compound  symmetry  system  method  remark  result
HfZrSe3Te  C2/m  -  HSE06+D3(BJ)  -  calculated max. energy gap near EF 0.404 eV; calculated energy separation between the highest filled and lowest empty states 0.404 eV
La8SnSb3Te4  R-3m, No. 166  neutral lanthanum vacancy (next to 3 Sb and 3 Te), 32-atom cell, from the pure elements  HSE06  doubtful: it includes the strain energy of another functional's geometry  ΔEf 3.16 eV